With HSEsol, we obtain for Ca36N11HTe18 (#5) a calculated SOC-corrected band gap of 0.96 eV.
Calculations on the (01-18) surface of SnNi2Co2Mn2Ge (#166) with RPBE yield a RPBE ΔE_ads(*O) of -0.27 eV, a RPBE ΔE_ads(*C) of 1.55 eV and a RPBE adsorption energy difference E_ads(C) − E_ads(O) of 1.81 eV.
Calculations on EuBi17Sb6Se35Br (Pm) with HSE06 yield a calculated energy band gap of 0.45 eV.
With r2SCAN, we obtain for NbReSi2 (Pbam) a magnetic moment per atom of 0.00 Bohr magnetons per atom.
Calculations on the (0001) surface of Sn2Zr6ScN6 (#166) (slab: large) with RPBE yield a RPBE ΔE_ads(*O) of 1.22 eV.
With HSE06, we obtain for Mn14CuS14At (#82) a cell volume per atom of 22.6 Å³ per atom.
With r2SCAN, we obtain for Si5As3H (#164) a magnetic moment per atom of 0.00 Bohr magnetons per atom.
With HSE06, we obtain for HgBaS2 (#26) a calculated E_g^dir of 2.03 eV.
Calculations on HfCaSiO5 (#15) with r2SCAN yield a ρ of 5.36 g/cm3, a decomposition energy ΔE_d (compound minus competing phases) of 8 meV/atom and a cohesive energy (E_coh) of 6.88 eV atom⁻¹.
Calculations on the (11-1) surface of NaLaO4 (#7) with r2SCAN yield a surface energy σ of 0.66 J/m2.
With HSE06, we obtain for ZrLu2O5 (#63) a calculated E_g^dir of 5.97 eV and a calculated SOC-corrected band gap of 5.78 eV.
With r2SCAN, we obtain for costibite CoSbS a ρ of 6.91 g/cm3, a cohesive energy (E_coh) of 3.74 eV atom⁻¹ and an electronic DOS g(E_F) of 0.043 per eV per atom. Experiment gives CoSbS (Pmn21) a density of 6.89 g/cm³ (costibite, calculated from cell, X-ray).